{"formula": "ZrNb3C4", "sg": "R-3m", "case": "titanium substitutional on zirconium, 1 in 4", "xc": "r2SCAN meta-GGA", "DOS near EF (about ±0.4 eV) [states/eV per atom]": 0.325}